First-principles data

According to PBEsol, SrSn3Ti4O12 [Amm2] (-1.5% uniaxial strain along [010]) (remark: doubtful) has a hole mass (harmonic mean over directions) of 0.770 m_e.
According to PBEsol, HgAs2 [Pna21] (remark: doubtful: two programs disagree under PBEsol) has a hole mass (harmonic mean over directions) of 0.476 m_e.
According to PBEsol, SrZnBiH [P3m1] has a hole mass (harmonic mean over directions) of 0.073 m_e.
According to r2SCAN+D3(BJ), monoclinic C4H4N6S2 [C2/c, no. 15] (at 2 gigapascals) (remark: doubtful) has a hole mass (harmonic mean over directions) of 2.346 m_e.
According to PBEsol, SrCu2O2 [I41/amd] (+2% biaxial strain in the (100) plane) has a hole mass (harmonic mean over directions) of 0.708 m_e, an energy relative to the unstrained cell of 5.797 meV/atom and a mean in-plane stress, positive in tension of 3.266 GPa.
At the r2SCAN+D3(BJ) level, monoclinic In3GaSe3S [Cm, no. 8] (+2% equibiaxial strain in (100), other strain components zero) shows a hole mass (harmonic mean over directions) of 0.240 m_e, an energy relative to the unstrained cell of 6.632 meV/atom and a mean in-plane stress, positive in tension of 1.924 GPa.
At the PBEsol+D3(BJ) level, triclinic C4H5N3O2 [P1, no. 1] (at 6 gigapascals) shows a hole mass (harmonic mean over directions) of 1.339 m_e.
At the r2SCAN level, Ba2SeH2 [I4/mmm] (+1.6% uniaxial strain along [100]) (remark: doubtful: two programs disagree under PBEsol) shows a hole mass (harmonic mean over directions) of 2.184 m_e.